Formula; Space group; System; Theory; Remark; Result
a-WO3 surface (4.1 OH nm⁻²) representing the native oxide of tungsten; -; "reaction O-H* + Ru(tmm)(CO)3 → O-Ru(CO)3(tmm·H)* (Ru(tmm)(CO)3 = tricarbonyl(trimethylenemethane)ruthenium) at a full inhibitor layer of butylphosphonic acid (bound by BuPO3H2 + OH* → PC4H10O3* + H2O; 1.4 per nm²), less one molecule per cell,, 1.46 nm² surface unit cell"; optB88-vdW//r2SCAN+rVV10; "not checked against measurements; from a constrained structure, not a true saddle; one patch of a glass that a learned potential made"; "E_TS − E(separated reactants) -0.24 eV; activation energy E_a referenced to the adsorbed state 0.67 eV; inhibitor-induced shift in transition-state energy (inhibited minus uninhibited surface, each at its best site) -0.36 eV"
GaN; -; interstitial nickel (Ni_i), total magnetic moment 1 μB for q = +1 and 0 μB for q = 0; DFT (r2SCAN); -; "generalized coordinate change ΔQ, charge states +1/0 3.33 amu^½ Å; largest atomic displacement between the +1 and 0 charge states 0.31 angstrom"
ZrO2:Al (Pca2₁, 6.25% cation-site substitution, 1.56% of O sites vacant for charge balance); -; Zr30Al2O63 SQS supercell, one configuration, matched to the polar phase's (001) plane at -1% biaxial strain, own lowest-energy orientation; HSE06 on r2SCAN+rVV10 geometries; not checked against measurements; calculated bandgap (counting any defect levels) 5.19 eV
the aqueous reaction HF + H9N3O2Si3 (SMILES O[Si]1(O)N[SiH2]N[SiH2]N1) → SiF(OH)2(NHSiH2NHSiH2NH2); -; undissociated molecules at 1 mol/L in pure water, no explicit solvent; DLPNO-CCSD(T)/CBS//B3LYP-D4 plus ωB97M-V/SMD solvation; "checked against only a few measurements; the continuum hydrates HF too weakly"; ΔG at 25 °C -67.3 kJ mol⁻¹
m-HfO2 (111) slab in vacuum (P21/c, 5 cation layers); -; 4 O_ads (peroxide)/49 Å² on each face; r2SCAN+rVV10; not checked against measurements; "mean bond length of peroxide O bound to 2 cations (at the surface) 2.18 Å; mean Bader charge of peroxide O bound to 2 cations (at the surface) -0.66 e; mean bond length of peroxide O bound to 3 cations (at the surface) 2.20 Å; mean Bader charge of peroxide O bound to 3 cations (at the surface) -0.78 e"
intermediate 1 in the scission of the Si-N bond of SiBN (cluster model Si(OH)3-NHBH2) by the HF2⁻ anion in an aqueous medium; -; "3 further explicit waters, etchant at 1 mol/L, associative path; at this point: adduct"; ωB97M-V/SMD//B3LYP-D4; -; "Si–N(leaving group) Wiberg bond index 0.66; IAO atomic charge at the Si centre 1.89 e; IAO charge q(N) of the leaving atom -0.95 e; Si-F Wiberg bond order (new bond) 0.47"
Ca4Ni4Ge3; Cmcm; r2SCAN-optimized geometry with lattice parameters a < b < c; DFT (PBEsol); -; "ρ₀λ product along a (constant mean free path approximation) 10.8 ×10⁻¹⁶ Ω m²; ρ₀λ product along b (constant mean free path approximation) 157 ×10⁻¹⁶ Ω m²; c-axis ρ₀λ figure of merit in the constant-mean-free-path approximation 22.8 ×10⁻¹⁶ Ω m²; constant-mean-free-path ρλ (harmonic mean over the three principal axes) 21.0 ×10⁻¹⁶ Ω m²"
Si0.5Ge0.5(100)-(2×1) surface, each dimer atom capped by one H; -; "etch step (*Si)2GeF2 + HF(g) + H2O(g) → (*Si)GeF3 + *SiH + H2O(g) (HF breaking the Ge-Si back bond, with H2O as the proton's relay; once the site has reacted with 1 HF), reactant-state bonds at one Ge centre: r(Ge–F) = 1.74/1.76 Å, r(Ge–Si) = 2.39/2.39 Å, cell area = 1.22 nm²"; r2SCAN+rVV10; one random arrangement of the alloy; "d_Ge-F (new bond, product) 1.75 angstrom; d_Si-H (new bond, product) 1.48 angstrom"
β-Si3N4; P63/m; carbon at the nitrogen position (C_N), Cs geometry, charge q = -1; DFT (r2SCAN); -; "average C–Si bond length over 3 bonds to the defect C 1.737 angstrom; net μ_spin 0 Bohr magnetons"
Cl–Si(100)(2×1) with one Si–Cl bond per dimer atom; -; "surface Si atom (bonded to Cl and Si, and to 2 F of the adsorbate; 0.1 Å above the adsorbate-free surface's top heavy atom) beside reacted ClF3 (split into Cl (on Si) and 3 × F (on Si)), 0.85 nm⁻² coverage"; PBEsol ΔSCF on r2SCAN+rVV10 geometries; other products may be lower; "BE(Si 2p3/2) relative to E_vac of the surface prior to adsorption (single-line experimental calibration) 107.95 eV; Si 2p3/2 binding energy shift relative to the substrate peak 2.94 eV"
otherwise H-terminated 4H-SiC(0001) with bilayer steps; -; "reaction SiCl2(g) → SiCl2* (addition to dangling bonds; the Si atom bridges the two sites) at two neighbouring atoms of a step's edge (bare C and bare C), surface cell area 2.62 nm²"; HSE06-D3(BJ)//r2SCAN+rVV10; "r2SCAN+rVV10 missed its lab check on barriers; a lower path may exist; a spin crossing wasn't calculated; other bonds change too"; "E_a (relative to the adsorbed state) 0.03 eV; saddle-point energy relative to the separated reactants -2.71 eV; reverse barrier 0.30 eV"
SnF4(001); -; reaction Sn(PMe3)* + PMe3(g) → Sn(PMe3)2* at a top Sn atom (originally bonded to 6 F), 1.65 nm² cell; RPBE//r2SCAN+rVV10; "not checked against measurements; a state may be metastable"; ligand-uptake reaction energy 0.42 eV
(0001) surface of titanium carrying 0.8 F per nm² on the terrace; -; etch step *Ti + *F → TiF(g) (the Ti is an adatom, and takes F from the terrace), surface unit cell of 1.19 nm²; r2SCAN+rVV10; "not checked against measurements; a higher saddle may lie on the way; r2SCAN+rVV10's magnetism here may be an artefact; the open-shell product is less sure"; overall barrier including desorption (largest rise from any state to a later one) 4.48 eV
disordered RuO2 layer on Ru(0001), with 3.8 OH per nm² (a model of ruthenium's native oxide); -; "reaction O-H* + Ru(tmm)(CO)3 → O-Ru(CO)3(tmm·H)* (Ru(tmm)(CO)3 = tricarbonyl(trimethylenemethane)ruthenium) at a full inhibitor layer of bis(dimethylamino)dimethylsilane (bound by SiMe2(NMe2)2 + H* → SiC4H12N* + C2H7N; 1.9 per nm²), 1.57 nm² cell, gas at 10 Pa"; transition-state theory on optB88-vdW//r2SCAN+rVV10; "not checked against measurements; from a constrained structure, not a true saddle; its electronic state is in doubt; one patch of a glass that a learned potential made; the true top may be higher; with estimated vibrations"; "Arrhenius E_a of the reaction from the adsorbed state at 250 °C 1.62 eV; lg(k/s⁻¹) for the reaction starting from the adsorbed state, 250 °C -3.2; log10(r_fwd / s⁻¹) per site at 250 °C, reverse reaction neglected -10.6"
Ag; Fm-3m; P on Ag's site; LAK + defect scattering theory; -; residual resistivity increase per at.% of defects, dilute limit 8.92 μΩ cm per at.%
adsorbed H atom on Br-precovered Mo(110), Br precoverage 6.2 × 10¹⁴ cm⁻²; -; 1.12 nm² surface supercell; rev-vdW-DF2; -; "adsorbate net charge from Bader charge analysis -0.42 e; change in surface work function after adsorption 0.01 eV; highest-frequency harmonic mode of the adsorbate 1212 1/cm"
bare germanium (001) wafer surface, 2×1 reconstructed; -; reaction H2O(g) → OH* + H* (dissociative adsorption) at the two atoms of one dimer (bare Ge and bare Ge), surface cell area 2.56 nm²; transition-state theory on r2SCAN+rVV10; this method missed its lab check on barriers; "log10 of the number of barrier crossings per second per free site from the gas at 1 Torr, 300 °C 1.4; log10 of the number of barrier crossings per second per free site from the gas at 1 Torr, 400 °C 1.5; log10 of the number of barrier crossings per second per free site from the gas at 1 Torr, 500 °C 1.6; log10 k_ads→TS (k in s⁻¹) at 300 °C 6.4; log10 k_ads→TS (k in s⁻¹) at 400 °C 7.2; log10 k_ads→TS (k in s⁻¹) at 500 °C 7.9"
the gas-phase dissociative ionization e⁻ + PhCN → C7H4N⁺ (SMILES N#Cc1[c]cccc1) + H + 2 e⁻; -; parent molecule: benzonitrile; CCSD(T)//ωB97X-D3(BJ); -; E_th (thermochemical, 0 K) 13.91 eV
16-formula-unit anatase TiO2 cell containing 1 substitutional Al_Ti and 1 interstitial Li_i; -; space group C2, lowest-energy configuration sampled, fully relaxed at zero pressure, a ≤ b in the parent anatase frame, single domain, strain held fixed, 0 K; DFT (PBEsol); the same calculation in r2SCAN+rVV10 missed its lab check; "effective k value along b over ±1 MV/cm 59.3; induced polarization along b at 1 MV/cm (stiffer sense) 5.16 μC cm⁻²; energy-storage density W at E = 1 MV/cm (E ∥ b, stiffer polarity) 2.56 J/cm³; ΔP_b from 0 to 1 MV/cm (E ∥ b, softer sense) 5.17 μC cm⁻²; W_st (1 MV/cm, E ∥ b, softer sense) 2.57 J/cm³"
tetragonal P42/nmc HfO2 with La substituting 6.25% of the cation sites and charge-compensating vacancies on 1.56% of the O sites; -; Hf30La2O63 SQS supercell, one configuration, matched to the polar phase's (111) plane at 0% biaxial strain, own lowest-energy orientation; DFT (PBEsol); "the same calculation in r2SCAN+rVV10 missed its lab check; the tetragonal cell is distorted, and is tetragonal only on average"; "average low-frequency dielectric constant at constant strain 34.1; out-of-plane static dielectric constant (constant strain, fourfold axis ~55° from the surface normal) 36.5; lowest eigenvalue of the clamped static dielectric tensor 24.4; second-largest principal static permittivity at constant strain 31.5; highest principal component of the static clamped-strain permittivity 46.5"
the aqueous cleavage of the Si-H bond of Si(SiH3)2(OH)-H (a cluster model of silicon) by water; -; 3 further explicit waters, in pure water, associative path; LC-ωPBE-D3(BJ)/SMD//B3LYP-D4; "this method missed its lab check; in ωB97M-V/SMD it lies below a neighboring minimum, so is no barrier from that side"; ΔG_TS1 vs. isolated reactants (Si–O bond making plus 2 H transfers, T = 25 °C) 89.6 kJ mol⁻¹
breaking of the Ga-Sb bond in a cluster model of GaSb, GaCl2(H2O)-SbH2, on reaction with H3PO4 in the aqueous phase; -; 1 M etchant, +3 explicit H2O, direct reaction, no adduct formed; r2SCAN-D4/SMD//B3LYP-D4; "this method missed its lab check; the change with temperature is unreliable; a lower path may exist; the metal has fewer neighbors than in many solids, so may react far more easily than its film; the metal may hold too few waters; ωB97M-V's barriers on metals are below measured ones"; "log10 of the per-bond transition state theory rate in s⁻¹ at 80 °C in 1 M etchant -4.4; log10 of the per-bond transition state theory rate in s⁻¹ at 160 °C in 1 M etchant -1.7"
dissociation of adsorbed CCHO into adsorbed CCO and H on Ru(10-11); -; -; rev-vdW-DF2; not checked against measurements; reaction energy with each species adsorbed separately -0.30 eV
the gas-phase reaction Al(N(CH3)2)2(CH3) → Al(N(CH3)2)(CH3N)(CH3) + CH3; -; -; a collision-limit estimate on CCSD(T)//PBE0-D3(BJ) with Lindemann falloff; not checked against measurements; decadic logarithm of the maximum rate coefficient in s⁻¹ at 300 °C in 100 Pa of N2 -13.0
bare Al(111); -; etch step HBr(g) → Br (on 1 Al) + H (on 3 Al) (HBr breaking its H-Br bond), 1.10 nm² cell; r2SCAN+rVV10; not checked against measurements; "activation energy E_a, referenced to the adsorbed state 0.11 eV; transition-state energy vs. reactants at infinite separation -0.11 eV; reverse barrier 1.14 eV"
product complex of the gas-phase reaction Ru(EtCp)2 + Si(NH2)4 → Ru(NHSi(NH2)3)(EtCp) + EtCpH; -; "singlet; second reactant: a molecular model of an amino group; surface modeled: silicon nitride; EtCpH: 1-ethylcyclopentadiene"; r2SCAN-D4//ωB97X-D3(BJ); not checked against measurements; 298 K enthalpy referenced to the isolated reactants 139.3 kJ mol⁻¹
AlMe2Cl adsorbed on α-cristobalite SiO2(101) with 4.9 OCH3 per nm²; -; coverage 0.61 per nm², reacted: split into AlCH3Cl (on O) and C2H6 (with CH3 from the surface, unbound), 1 Al-C bond opened; RPBE-D3//r2SCAN+rVV10; "not checked against measurements; counts from the monomer, though the vapour can be largely dimers; other products may be lower"; reactive adsorption energy from the gas (negative if exothermic) -2.98 eV
InGaZnO4 with an amorphous structure; -; "O atom (bonded to 1 Ga and 2 Zn; 3.90 Å from the defect) at an O vacancy (charge +2; the missing O was bonded to 2 In and 1 Zn; nearest metals Zn at 2.1 Å, In at 2.2 Å, In at 2.4 Å, Ga at 3.1 Å and Ga at 3.4 Å)"; DFT (r2SCAN); "not checked against measurements; a learned potential made the glass; without the cell's charged background, about 0.2 eV higher per unit of positive charge; with the core hole its sign may differ"; "initial-state O 1s core-level binding energy shift relative to the O average in the defect-free film -0.44 eV; initial-state O 1s core-level shift (CLS) from the same atom's binding energy in the pristine structure 0.11 eV"
P substituting for Si at the coherent interface of C54 TiSi2(001) with O-terminated α-quartz SiO2(0001); -; one solute atom per 0.59 nm², matched at 1:1 surface cells, rotated by 0.1°, SiO2 strained by -2.9% and -3.4%, with a the shortest axis and c the longest; DFT (r2SCAN); "not checked against measurements; an idealized interface, with no sites tried inside the SiO2; the host has moments that may be an artifact; the conductor would break within itself first; the fracture surfaces are metastable; the bare oxygen-rich face may have a lower form"; E_FS^seg, bulk TiSi2 substitutional site to TiSi2 fracture surface (negative if bound) -0.66 eV
O vacancy with added 2 H near the interface of amorphous SiO2 on amorphous InGaZnO4 (model 2); -; at a depth of 0.5 Å in amorphous InGaZnO4 from interface 2; HISS; "one site in one model; shallow levels aren't counted; the passivant doesn't stay bonded at the defect; a nearby site is lower; a lower state of another sort isn't counted; includes a wider rearrangement of the stack"; "thermodynamically stable charge state with E_F at the valence band maximum of amorphous InGaZnO4 4 e; charge state of lowest formation energy at the conduction band minimum of amorphous InGaZnO4 2 e"
clean m-ZrO2(-111); -; "Cl atom (in Cl3Si; bonded to Si, and to Zr of the surface; one of 2 alike) of reacted SiCl4 (split into Cl3Si (on O and Zr) and Cl (on Zr)), 0.75 nm⁻² coverage"; HSE06 ΔSCF on r2SCAN+rVV10 geometries; "not checked against measurements; other products may be lower"; Cl 2p3/2 BE shift (reference: Cl attached to Si in SiCl4 vapor) -1.09 eV
interstitial Sb solute atom in hydrogenated amorphous silicon carbonitride SiCN:H (39% H); -; in the +1 charge state, mean over the most stable site of each cell; DFT (r2SCAN); the glass is a bond-switching model; "net Bader charge of Sb 0.71 e; N↑ − N↓ 0 Bohr magnetons"